Calculated properties

* alpha-As2Te3 in C2/m, Ba on As's site, on the 4i site with 3 Te neighbours at a mean 2.67 Å: DD-RSH-CAM nearest-neighbor Ba-Te distance (charge state +1) 3.33 Å, magnitude of the Ba displacement from its lattice site for defect charge +1 0.63 Å, nearest-neighbor Ba-As distance (charge state -1) 3.30 Å, magnitude of the Ba displacement from its lattice site for defect charge -1 0.88 Å